the reaction SiClI2* → SiI2* + Cl* on Si-terminated IrSi(011) (axes b < a < c) by harmonic transition-state theory on r2SCAN+rVV10//rev-vdW-DF2 (remark: the same calculation in rev-vdW-DF2 missed its lab check on barriers; the saddle has no imaginary mode on a rigid slab) → log10 k<sub>f</sub>(200 °C) in s⁻¹ 11.3, log10 k<sub>f</sub>(300 °C) in s⁻¹ 11.5, log10 k<sub>f</sub>(400 °C) in s⁻¹ 11.7, log10 of the reverse rate constant in s⁻¹ at 300 °C, per site at unit coverages 4.4
the reaction Ru(CH2CHCHCH2)(PhEt)* → Ru(CH2CHCHCH2)* + PhEt* on Ru(0001) precovered with 0.6 PhEt per nm², 1.59 nm² cell, PhEt: ethylbenzene by harmonic transition-state theory on RPBE//rev-vdW-DF2 (remark: may be too fast, as any rise to the separated fragments isn't counted; the reactant is unbound in this method, so this means little) → log10 k<sub>f</sub>(200 °C) in s⁻¹ 13.0, log10 k<sub>f</sub>(300 °C) in s⁻¹ 13.1, log10 k<sub>f</sub>(400 °C) in s⁻¹ 13.1